r2SCAN run on LaAu4Al8Ge (I4/mmm) finished: ωp = 4.22 eV, Fermi velocity vF (rms) = 7.49 ×10⁵ m/s, ρ·λ = 22.4 ×10⁻¹⁶ Ω m², lowest Drude plasma frequency = 3.20 eV, largest principal value of ωp = 4.64 eV, ρ0λ along the best axis = 18.8 ×10⁻¹⁶ Ω m²
r²SCAN with spin–orbit coupling run on Co2NiPd6 (Fmmm) finished: anisotropy constant K = 1.12 MJ/m³, magnetocrystalline anisotropy energy = 0.29 meV per magnetic atom, anisotropy field = 4.2 T, hardness parameter κ = 1.76, theoretical maximum energy product = 90 kJ/m³, net spin magnetization = 0.67 T
r²SCAN+rVV10 run on Pb(XeF2)3(AsF6)2 (C2/m) finished: valence-band density-of-states effective mass = 2.5 m_e, effective density of states for holes at T = 300 K = 9.7e+19 cm⁻³, energy offset between the first and second valence bands = 0.02 eV
r²SCAN+U run on strontium cobalt tungstate (C2/m) finished: Co spin moment magnitude (with SOC) = 2.62 μ_B
r²SCAN+U run on GaUBr5 (C2/c) finished: electron effective mass at 19° from the normal to the bc plane = 32 m_e
r2SCAN run on Au3InSn3 (R-3) finished: formation energy per atom = -0.1 eV/atom
r2SCAN run on Na2Mg(CO3)2 (R-3) finished: magnitude of CQ(Mg) = 0.182 MHz, highest pure quadrupole resonance frequency of magnesium = 0.055 MHz, principal component of the electric field gradient at the carbon site = 3.22 ×10²¹ V/m², asymmetry parameter of the electric field gradient at C = 0.00, principal component of the electric field gradient at the oxygen site = 12.7 ×10²¹ V/m², asymmetry parameter of the electric field gradient at O = 0.99
r²SCAN+rVV10 run on Rb4YNp3S8 (R-3m) finished: Rb 4p orbital occupancy per atom = 6.0, occupied Rb 4p band center relative to the valence band maximum = -11.97 eV, Y 4d orbital occupancy per atom = 1.7, Np 6d orbital occupancy per atom = 1.9, Np 5f orbital occupancy per atom = 4.2, occupied Np 5f band center relative to the valence band maximum = -0.68 eV